First-principles data

crystal & space group & functional & remark & ΔH$_f$ [eV per atom] \\
\hline
RhCu & I41/amd & GGA-PBEsol & - & 0.09 \\
VHf$_2$TiO$_8$ & C222, orthorhombic & r²SCAN & - & -3.31 \\
InHg$_2$NaS$_4$ & Cm, monoclinic & r²SCAN & - & -0.60 \\
Bi$_2$Ga$_2$Au$_5$Pd & P3m1, trigonal & r²SCAN & doubtful: it includes the strain energy of another functional's geometry & -0.04 \\